First-principles data

Calculations on V<sub>4</sub>S<sub>9</sub>Br<sub>4</sub> (space group P4/nmm) with r2SCAN+rVV10 yield an exfoliation energy per unit area of 12.7 meV/Å^2, an energy cost per atom of exfoliating a layer of 45 meV atom⁻¹, an ionisation energy I of the free-standing layer of 5.77 eV, an electron affinity (EA) of a single layer of 4.83 eV and a monolayer thickness between outermost atomic centers of 5.03 angstrom.
Calculations on YCrO<sub>4</sub>F (100) (space group C2/m) (O termination above F and Cr, from the bulk band edges) with HSE06 yield a CBM depth below vacuum of 6.58 eV.
With r²SCAN, we obtain for CaCu5-type ThFe<sub>5</sub> (10-10) (ThFe termination above Fe) a work function Φ of 3.13 eV.
Calculations on LaScSb (101) (space group I4/mmm) (a half-occupied layer of Sc termination above La) with r2SCAN+rVV10 yield an E<sub>surf</sub> of 1.27 J/m2.
With r²SCAN, we obtain for MgZnO<sub>2</sub> (110) (space group Pmc2<sub>1</sub>) (MgZnO<sub>2</sub> termination above MgZnO<sub>2</sub>) an outward relaxation of surface O atoms relative to the slab center of -0.05 angstrom, an outward relaxation of surface Zn atoms relative to the slab center of -0.35 angstrom and an outward relaxation of surface Mg atoms relative to the slab center of -0.17 angstrom.
With r²SCAN, we obtain for Mg substituting for Hf neighboring Mg substituting for Hf in monoclinic hafnium dioxide (remark: Mg_Hf–Mg_Hf(-4) may not be converged) a metastable (-4/-3) level relative to the valence band maximum of 1.09 eV.
Calculations on tin dissolved at low concentration in YbPdIn<sub>2</sub> (space group Cmcm) with r²SCAN (remark: it replaces In; with a chemical potential of -0.42 eV for the replaced atom) yield a dissolution energy from the elemental solute of -0.42 eV.
With r2SCAN+rVV10 with HSE06 band edges, we obtain for a vacant O site in massicot (lead monoxide) (remark: further charges may be stable) a zero-phonon line for hole capture in charge state 0 of 1.87 eV, a lattice relaxation energy for hole capture by the 0 charge state of 0.48 eV, a mean phonon energy of the q → q + 1 hole-capture transition with q = 0 of 33 meV, a Huang–Rhys factor S (lower bound, hole capture, q = 0) of 14.6, a crossing-point barrier for nonradiative multiphonon hole capture by the center in charge state 0 of 1.03 eV and an emission peak energy for radiative hole capture in charge state 0 of 1.40 eV.
With HSE06, we obtain for Mg<sub>2</sub>(BO<sub>3</sub>)F (110) (space group Pnma) (a half-occupied layer of O<sub>2</sub>F<sub>2</sub> termination above Mg, from the bulk band edges) an E<sub>vac</sub> − E<sub>VBM</sub> of 7.05 eV.
Calculations on V<sub>8</sub>N (100) (space group P4<sub>2</sub>/mnm) (V termination above V and 2 V) with r²SCAN yield an isotropic surface stress f (tensile positive) of 3.0 N/m.
With r2SCAN with HSE06 band edges, we obtain for Li substituting for Ca in Ca<sub>2</sub>BiVO<sub>6</sub> (space group Cmc2<sub>1</sub>) (remark: further charges may be stable) a (-1/+1) level relative to the valence band maximum of 0.53 eV and a (-1/+1) level's depth below the conduction band minimum of 3.67 eV.
With r²SCAN, we obtain for NiPt (01-12) (space group R-3m) (NiPt termination above NiPt) an outward relaxation of surface Pt atoms relative to the slab center of -0.01 angstrom and an outward relaxation of surface Ni atoms relative to the slab center of -0.04 angstrom.
With PBE0, we obtain for Zr substituting for La in A-type lanthanum(III) oxide a (-1/+1) level relative to the valence band maximum of 5.18 eV.
Calculations on the random-alloy phase of Ru<sub>0.5</sub>Ti<sub>0.5</sub>O<sub>2</sub> (space group P4<sub>2</sub>/mnm) with r²SCAN yield a mixing energy per atom (ΔE<sub>mix</sub>) of 34.1 meV atom⁻¹, an alloy interaction parameter of 0.410 eV per shared site, a net spin magnetic moment per atom of 0.00 μB/atom, a density ρ of 5.60 g/cm3 and a (V − V<sub>Vegard</sub>)/V<sub>Vegard</sub> of 0.7 %.
Calculations on MoSn<sub>2</sub> (0001) (space group P6<sub>2</sub>22) (a half-occupied layer of Sn termination above Sn) with r²SCAN yield an E<sub>surf</sub> of 1.17 J/m2.
Calculations on PdVS<sub>2</sub> (0001) (space group P-6m2) (Pd termination above S) with r²SCAN yield a work function Φ of 3.93 eV.